NiBi<sub>3</sub> (Im-3) / r²SCAN+rVV10 / states at the Fermi level 0.61 per eV per atom